Calculated properties

formula & symmetry & case & functional & remark & result & measured \\
\hline
anatase TiO2 & I41/amd, #141 & +0.5% [110] uniaxial strain & DD-RSH-CAM & - & calculated E_gap 4.5 eV & unstrained TiO2 (anatase, I41/amd): band gap 3.2 eV (bulk) \\
Hf2PTe2 & C2/m, #12 & - & GGA-PBEsol & - & calculated E_gap 0.0 eV & - \\
ordered Cd0.8Mg0.2Te & R3m, #160 & - & TASK & - & effective mass of electrons 0.15 m0 & - \\
SnCd4Se4Te & R3m & on the lattice of SnGe4Se4Te & r2SCAN+rVV10 & - & mean NN distance 2.878 angstrom; ⟨d⟩ from the Cd site to its 6 NNs 2.885 angstrom & - \\
lead tin telluride PbSn4Te5 & R-3m, #166 & - & r2SCAN meta-GGA & - & atomic volume 33 Å³/atom & - \\
Ga5AlN4P2 & P3m1, #156 & - & PET-MAD-S 1.6 (machine-learned potential) & without LO-TO splitting & highest-frequency Γ mode without LO–TO splitting 680 cm^-1 & - \\
magnesium tin telluride Mg2SnTe3 & P-3m1, #164 & - & DFT-LDA & - & DOS within ~0.2 eV of E_F 0.047 states/eV per atom & - \\
lanthanum copper boride LaCu3B & Pm-3m, #221 & - & HSE06 hybrid DFT & without LO-TO splitting & highest-frequency Γ mode without LO–TO splitting 447 cm^-1 & - \\